First-principles data

## free pair of neutral arsenic and yttrium atoms, lowest-energy state found, with respect to the isolated atoms
scalar-relativistic Hartree-Fock results
remark: not checked against measurements
interatomic potential at 2.2 Å: 0.137 eV

## free pair of neutral arsenic and tin atoms, lowest-energy state found, with respect to the isolated atoms
scalar-relativistic r2SCAN results
remark: not checked against measurements
interatomic potential at 1.3 Å: 47.08 eV
interatomic potential at 1.4 Å: 30.12 eV
interatomic potential at 1.5 Å: 18.84 eV
interatomic potential at 1.6 Å: 11.21 eV
interatomic potential at 1.8 Å: 2.605 eV
interatomic potential at 2 Å: -1.074 eV

## free pair of neutral nickel and rhodium atoms, lowest-energy state found, with respect to the isolated atoms
scalar-relativistic ωB97M-V results
remark: not checked against measurements
interatomic potential at 0.3 Å: 8029.3 eV
interatomic potential at 0.35 Å: 5393.6 eV
interatomic potential at 0.4 Å: 3736.0 eV
interatomic potential at 0.45 Å: 2672.0 eV
interatomic potential at 0.5 Å: 1962.8 eV
interatomic potential at 0.6 Å: 1031.6 eV

## an isolated pair of neutral Zn and Bi atoms, lowest electronic state found, relative to the separate atoms
scalar-relativistic r2SCAN results
remark: not checked against measurements
interatomic potential at 0.8 Å: 546.2 eV
interatomic potential at 0.9 Å: 337.4 eV
interatomic potential at 1 Å: 210.1 eV

## free pair of neutral silicon and zirconium atoms, lowest-energy state found, with respect to the isolated atoms
scalar-relativistic ωB97M-V results
remark: not checked against measurements
interatomic potential at 0.5 Å: 1111.1 eV
interatomic potential at 0.6 Å: 622.9 eV
interatomic potential at 0.7 Å: 380.9 eV
interatomic potential at 0.8 Å: 248.9 eV
interatomic potential at 0.9 Å: 167.2 eV
interatomic potential at 1 Å: 109.9 eV

## free pair of neutral tellurium and iodine atoms, lowest-energy state found, with respect to the isolated atoms
scalar-relativistic LDA results
remark: not checked against measurements
interatomic potential at 1.4 Å: 65.30 eV
interatomic potential at 1.5 Å: 44.37 eV
interatomic potential at 1.6 Å: 29.59 eV
interatomic potential at 1.8 Å: 11.72 eV
interatomic potential at 2 Å: 2.985 eV
interatomic potential at 2.2 Å: -1.033 eV

## an isolated pair of neutral Ne and Cu atoms, lowest electronic state found, relative to the separate atoms
scalar-relativistic ωB97M-V results
remark: not checked against measurements
interatomic potential at 1 Å: 43.70 eV
interatomic potential at 1.1 Å: 26.20 eV
interatomic potential at 1.2 Å: 15.74 eV
interatomic potential at 1.3 Å: 9.544 eV
interatomic potential at 1.4 Å: 5.875 eV
interatomic potential at 1.5 Å: 3.692 eV

## an isolated pair of neutral In and Bi atoms, lowest electronic state found, relative to the separate atoms
scalar-relativistic PBE0 results
remark: not checked against measurements; lacks spin-orbit coupling, which matters here
interatomic potential at 2 Å: 3.927 eV
interatomic potential at 2.2 Å: 0.952 eV
interatomic potential at 2.4 Å: -0.638 eV
interatomic potential at 2.6 Å: -1.244 eV